Calculated properties

Calculations on Fr2NbSeCl5 (I4mm) with r2SCAN+SOC yield an atomic volume of 34 Å³/atom.